Computed values

Q: What does PET-OMAD-S (machine-learned potential) give for Cu₂CdSiSSe₃ [#8]?
A: The bulk elastic modulus is 70 GPa.

Task: estimate the r2SCAN result for TaVP₂O₁₀ [#99].
Answer: bulk elastic modulus 107 GPa

Q: What does PBEsol give for YHf₄Ru₅ [#123]?
A: The bulk elastic modulus is 189 GPa.

Task: estimate the PBEsol result for CoPdNi₂ [#123].
Answer: bulk elastic modulus 223 GPa

Task: estimate the PET-OMat-S+D3(BJ) (machine-learned potential) result for Cd3ZnSSe3 [Amm2].
Answer: bulk elastic modulus 53 GPa

Task: estimate the PBEsol result for Ti₂PtAgAl₂ [#187].
Answer: bulk elastic modulus 148 GPa

Q: What does PBEsol give for Cs₄Au₂Cu₂TeSe₂S [#1] (remark: doubtful: it relaxed to a cell whose proportions differ from the given one's by over 8%)?
A: The bulk elastic modulus is 15 GPa.

Task: estimate the r2SCAN result for Y₅ScGa₂O₂ [#38].
Answer: bulk elastic modulus 85 GPa